Simulation summary

* dissociative electron capture by gaseous Mo(C6H6)(CO)2 to form the Mo(CO)2⁻ anion and neutral C6H6: PBE0-D3(BJ)//ωB97X-D3(BJ) (remark: not checked against measurements) thermodynamic energy threshold E_thr at 0 K 1.62 eV
* the gas-phase reaction Al(OMe)3 + NH3 → Al(NH2)(OMe)2 + MeOH: PBE0-D3(BJ) (remark: not checked against measurements) ΔH_rxn at 298 K 39.9 kJ/mol, ΔS_rxn at 298 K and 1 bar 27 J/(mol K)
* hydrogen-terminated germanium (110) with one Ge-H bond per top-layer atom, etch step (*Ge)(*GeH)GeF2 + HF(g) + H2O(g) → (*Ge)GeF3 + *GeH2 + H2O(g) (HF breaking the Ge-Ge chain bond, with H2O as the proton's relay; once the site has reacted with 1 HF), periodic slab with a lateral area of 1.36 nm²: r²SCAN+rVV10 ΔZPE‡ (relative to the adsorbed state) -0.10 eV, transition-state ZPVE relative to that of the separated reactants 0.08 eV, zero-point contribution to the pre-reaction co-adsorption energy of the two molecules 0.18 eV, zero-point correction ΔE_ZPE to the energy of reaction from isolated reactants to isolated products 0.02 eV
* clean Cu(111), reaction Ta(NMe2)5 → Ta(NMe2)4* + NMe2* (Ta(NMe2)5 = pentakis(dimethylamido)tantalum) at a full inhibitor layer of acetic acid (bound by AcOH → C2H3O2* + ½ H2; 6.7 per nm²), less one molecule per cell,, 1.48 nm² surface unit cell, gas-phase pressure of 10 Pa: transition-state theory on r²SCAN+rVV10 (remark: not checked against measurements; a surface atom is drawn up, over an unknown barrier; no saddle was found; the inhibitors move aside, over an unknown barrier; the product can fall back, so it assumes a further step that takes 1 s; the products lie above the transition state; with estimated vibrations) log10 of the net rate per site in s⁻¹ at 150 °C, ignoring competing reactions -42.5, log10 of the net rate per site in s⁻¹ at 250 °C, ignoring competing reactions -37.2, log10 of the net rate per site in s⁻¹ at 350 °C, ignoring competing reactions -33.6
* the gas-phase dissociative ionization e⁻ + pyrazole → C3H3N2 (SMILES C1=C[N]N=C1) + H⁺ + 2 e⁻: r²SCAN-D4//ωB97X-D3(BJ) thermodynamic energy threshold E_thr at 0 K 18.16 eV
* amorphous GaZnO_x (Ga/Zn = 2/1), Ga atom (neighbours O at 1.80, 1.82, 1.88 and 2.00 Å; nearest metal Ga at 2.68 Å; 2.4 Å from the defect) at an O vacancy (charge +1; the missing O was bonded to 3 Ga; nearest metals Ga at 1.7 Å, Ga at 2.4 Å, Zn at 3.3 Å, Zn at 3.4 Å and Ga at 3.5 Å): LAK on r²SCAN geometries (remark: not checked against measurements; a learned potential made the glass; the isotropic part lacks core polarization; this form is never the stable one in HSE06) ⁶⁹Ga Fermi-contact hyperfine constant 31.9 MHz, ⁶⁹Ga principal HFCC (smallest in magnitude) 19.1 MHz, ⁶⁹Ga hyperfine principal value (intermediate in magnitude) 22.2 MHz, principal value of A(⁶⁹Ga) with the largest magnitude 54.5 MHz
* complexation equilibrium [Cu(H2O)4]⁺ + C2H3O2⁻ ⇄ [Cu(C2H3O2)(H2O)] + 3 H2O in water, ligand, in any protonation state: acetate: PBE0-D3(BJ)/SMD//B3LYP-D4 with no outer waters (remark: the same calculation in ωB97M-V/SMD missed its lab check; the method's mean absolute error on like measurements is 8.8 log units) log K for binding at 25 °C 8.2
* hydroxyl-covered monoclinic ZrO2(-111) with a bridging OH density of 4.5 × 10¹⁴ cm⁻², surface Zr atom (bonded to 6 O, and to O of the adsorbate; 1.8 Å below the adsorbate-free surface's top heavy atom) beside reacted acetylacetone (enol) (split into C5H7O2 (on Zr) and H (on O)), at a coverage of 0.75/nm²: HSE06 ΔSCF on r²SCAN+rVV10 geometries (remark: its lab check passed, but had no case like this; other products may be lower; less sure for a transition metal in a compound) Zr 3d5/2 binding energy shift relative to the substrate peak 0.13 eV
* single gas-phase pair of neutral Mn and Ta atoms, state: lowest found, energy reference: free atoms: scalar-relativistic PBE0 (remark: not checked against measurements) two-body interaction energy at 0.3 Å separation 10040.4 eV, two-body interaction energy at 0.35 Å separation 6669.2 eV, two-body interaction energy at 0.4 Å separation 4516.1 eV, two-body interaction energy at 0.45 Å separation 3133.9 eV, two-body interaction energy at 0.5 Å separation 2234.9 eV, two-body interaction energy at 0.6 Å separation 1202.6 eV
* gas-phase dissociative ionization e⁻ + BMe2(NEt2) → BMe(NEt2) + CH3⁺ + 2 e⁻: r²SCAN-D4//ωB97X-D3(BJ) (remark: not checked against measurements) thermodynamic energy threshold E_thr at 0 K 14.15 eV
* amorphous phase of Si3N4, reaction Si-N + H2S → Si-SH + H-N of one molecule with one Si-N bond, for one 1.81 Å Si–N linkage taken as typical, its target Si having 4 bonds to N and its leaving N bridging 3 Si at 114° and 125° to the linkage, with the molecule at the site before reaction: r²SCAN+rVV10 (remark: a learned potential made the glass; other bonds change too) Si···N separation of the attacked centre and the leaving atom 1.84 angstrom, r(Si_attacked–S_molecule) 3.47 angstrom, distance between the S of the molecule and the transferred H 1.37 angstrom, internuclear distance r from the migrating H to the leaving-group N 2.81 angstrom
* Co at the (11-22)[1-100] symmetric tilt grain boundary in hcp Ru, substitutional at Ru site, 1.06 solute atoms/nm²: DFT (r2SCAN) (remark: the functionals differ on the solute's moment) Co impurity moment 1.65 Bohr magnetons
* interstitial Cu in porous organosilicate glass (SiCOH) (methyl:Si ratio 2:3), in charge state 0, mean value across supercells: DD-PBE0 on r²SCAN geometries (remark: not checked against measurements; the glass is a bond-switching model) migration barrier over 10 Å from the lowest-energy site 0.05 eV
* fluorinated bixbyite In2O3(111) with 3.4 F/nm², top In atom (originally bonded to 3 O and 3 F) carrying 1 PMe3, lateral cell area of 1.78 nm²: r²SCAN+rVV10 (remark: a state may be metastable) Bader charge of the In atom 1.78 e, combined Bader charge of the ligands 0.40 e, outward relaxation of the In atom 0.22 angstrom, shortest bond length between the In atom and the surface 2.12 angstrom, residual coordination number of the In atom to the surface 6
* reaction Rh(N2)(g) + e⁻ → Rh⁻(g) + N2⁺(g) + e⁻: ωB97M-V//ωB97X-D3(BJ) (remark: not checked against measurements; unsure, as CCSD(T) disagrees; an atom's spin-orbit lowering may be too small) thermodynamic energy threshold E_thr at 0 K 15.91 eV
* zinc blende SiC, substitutional vanadium on the C site, net charge +3, off-centre V in the optimised geometry, akin to an interstitial with an adjacent vacancy, scattering by mobile carriers omitted: PBEsol (partly with r²SCAN force constants) + T-matrix and Boltzmann transport (remark: the same calculation in r2SCAN missed its lab check on dopants that give free carriers; the defect's scattering is probably a little low; may not be converged in the phonon mesh) defect concentration for a 10% reduction in lattice thermal conductivity at 300 K 1.8e+18 cm^-3, defect concentration for a 50% reduction in lattice thermal conductivity at 300 K 2.9e+19 cm^-3
* an adlayer of CN on Si-terminated tetragonal WSi2(112), 1.24 nm² cell: optB88-vdW//rev-vdW-DF2 (remark: not checked against measurements; the surface itself rearranges; may be far too high, as forms that rebuild the surface were set aside) ΔE_f per adsorbate at θ = 11.3 nm⁻² (ref. CH4(g), NH3(g), H2(g)) 2.56 eV, ΔE_f per adsorbate at θ = 12.9 nm⁻² (ref. CH4(g), NH3(g), H2(g)) 2.58 eV
* slab model of the orthorhombic Pca21 HfO2 (010) surface (free-standing, 8 cation layers), polar c axis, optimized in-plane lattice constants, as-cut surface areas used, unpassivated: r²SCAN+rVV10 (remark: not checked against measurements) surface energy (mean of both faces) 2.32 J m-2, relative energy ΔE referenced to monoclinic P21/c bulk 521.0 meV per cation, bulk energy of the parent phase with respect to monoclinic P21/c bulk 44.8 meV per cation, magnitude of the vacuum-level step across the film 0.00 eV
* *CH3CHCHCH2 → *CH2CHCHCH2 + *H over Rh(111): harmonic transition-state theory on optB88-vdW//rev-vdW-DF2 (remark: the same calculation in rev-vdW-DF2 missed its lab check on barriers) log10 of the forward rate coefficient in s⁻¹ at 200 °C 6.9, log10 of the forward rate coefficient in s⁻¹ at 300 °C 7.9, log10 of the forward rate coefficient in s⁻¹ at 400 °C 8.6, common logarithm of the rate constant of the back reaction in s⁻¹ per site, at 300 °C and unit coverages 6.5
* L12 Al3Sc Σ5 (210)[001] STGB containing S substituted for Sc, GB solute coverage = 2.68 atoms nm⁻²: LAK + Landauer transport (remark: the same calculation in r2SCAN missed its lab check on pure metals' clean boundaries; may not be converged) Δγ_GB (specific resistance change from the clean GB) 0.65 fΩ m², specific resistance 2.21 fΩ m², ⟨R⟩, average electron reflection probability 55.9 %, ballistic Landauer conductance per unit area 0.2528 ×10¹⁵ S/m²
* SiO2 on Si(110) (model 2), mean line of the regular Si atoms inside the Si in a stack: HSE06 ΔSCF (remark: one small model of the interface) binding energy of the Si 2p core level from the top of the silicon valence band, calibrated using one experimental line 99.14 eV
* a-Al2O3 slab with 7.2 surface OH per nm², reaction [C4H12NSi]* + Mo(C6H6)2 → [C4H12NSi]Mo(C6H6)* + C6H6 at a full inhibitor layer of bis(dimethylamino)dimethylsilane (bound by SiMe2(NMe2)2 + H* → SiC4H12N* + C2H7N; 1.8 per nm²), less one molecule per cell,, 1.11 nm² surface unit cell, gas-phase pressure of 10 Pa: transition-state theory on HSE06-D3(BJ)//r²SCAN+rVV10 (remark: not checked against measurements; a structure isn't fully relaxed; an unconfirmed saddle; one patch of a glass that a learned potential made; the slab has a lower form; with estimated vibrations) log10 of the net rate per site in s⁻¹ at 150 °C, ignoring competing reactions -25.1, log10 of the net rate per site in s⁻¹ at 250 °C, ignoring competing reactions -19.9, log10 of the net rate per site in s⁻¹ at 350 °C, ignoring competing reactions -16.5
* C in Fd-3m, Y on C's site, charge -1, no free-carrier scattering, 1e20 defects/cm³: PBEsol (partly with r²SCAN force constants) + T-matrix and Boltzmann transport (remark: the same calculation in r2SCAN missed its lab check on dopants that give free carriers; from a small supercell, whose images affect the defect strongly) lattice thermal conductivity (LTC) at T = 200 K 434 W m⁻¹ K⁻¹, lattice thermal conductivity (LTC) at T = 400 K 379 W m⁻¹ K⁻¹, lattice thermal conductivity (LTC) at T = 600 K 352 W m⁻¹ K⁻¹
* aqueous Ge(SiH3)(OH)2-SiH3 + HF reaction (Ge–Si cleavage, SiGe cluster model), associative pathway, 3 additional explicit waters, etchant concentration 1 mol/L: PBE0-D3(BJ)/SMD//B3LYP-D4 (remark: this method missed its lab check) ΔG of the reactant complex vs. separated reactants (25 °C) 10.7 kJ/mol, ΔG(INT1, adduct) at 25 °C relative to separated reactants 53.8 kJ/mol, relative free energy of TS2 at 25 °C (Ge-Si cleavage, separated reactants taken as zero) 145.5 kJ/mol, free energy of intermediate 2, with the bond cleaved and a new group on the centre, relative to the isolated reactants at 25 °C 137.2 kJ/mol, ΔG(separated reactants → product complex) at 25 °C -6.1 kJ/mol